LDA on r2SCAN+rVV10 geometries run on substrate-free ZrO2 film 6 cation layers thick, cut parallel to the (001) plane of the monoclinic P21/c crystal, 2×1 cell, bare, doped with 1 Al for Zr and 1 F for O per 54 Å² cell, dopants in the outermost cation layer (remark: not checked against measurements) finished: doping energy per Al atom with corundum Al2O3 and HF as reservoirs, forming monoclinic ZrO2 and H2O = -1.219 eV per Al, doping-induced change in the vacuum level difference (dopant-side surface minus opposite surface) = 0.33 eV